| formula | method | remark | formation energy [eV/atom] |
|---|---|---|---|
| Ge–Sb–S glass (11.5 at.% Ge, 15 at.% Sb and 73.5 at.% S) | r2SCAN+D3 | a learned potential made the glass | -0.151 |
| Ge–As–S glass (21.5 at.% Ge, 14 at.% As and 64.5 at.% S) | r2SCAN+D3 | a learned potential made the glass | -0.206 |
| silicon magnesium oxide glass (Mg/(Si+Mg) = 0.05) | r2SCAN | a learned potential made the glass | -2.908 |
| Ge–S glass (24 at.% Ge and 76 at.% S) | r2SCAN+D3 | a learned potential made the glass | -0.185 |
| silicon tantalum oxide glass (Ta/(Si+Ta) = 0.36) | r2SCAN | a learned potential made the glass | -2.923 |
| tantalum aluminum lanthanum silicon oxide glass (Al/(Ta+Al+La+Si) = 0.22, La/(Ta+Al+La+Si) = 0.2, Si/(Ta+Al+La+Si) = 0.13) | r2SCAN | a learned potential made the glass | -3.154 |
| amorphous Si49.5Al40.5Sr10 oxynitride with 30% N | r2SCAN | a learned potential made the glass | -2.431 |
| Ge–Se–S glass (18 at.% Ge, 14.8 at.% Se and 67.2 at.% S) | r2SCAN+D3 | a learned potential made the glass | -0.108 |
| AsTe glass (atomic ratio As:Te = 60:40) | r2SCAN+D3 | a learned potential made the glass | 0.115 |
| amorphous Si81Ta19 oxynitride with 30% N | r2SCAN | a learned potential made the glass | -2.258 |
| amorphous Al47Si35Sc18 oxide | r2SCAN | a learned potential made the glass | -3.137 |
| magnesium aluminum yttrium silicon oxide glass (Al/(Mg+Al+Y+Si) = 0.405, Y/(Mg+Al+Y+Si) = 0.08, Si/(Mg+Al+Y+Si) = 0.065) | r2SCAN | a learned potential made the glass | -3.043 |
| amorphous Ge18S67.2Te14.8 | r2SCAN+D3 | a learned potential made the glass | -0.106 |
| amorphous Si55Al27Y18 oxide | r2SCAN | a learned potential made the glass | -3.12 |
| Ga–Ge–Si–S glass (15 at.% Ga, 35 at.% Ge, 10 at.% Si and 40 at.% S) | r2SCAN+D3 | a learned potential made the glass | -0.246 |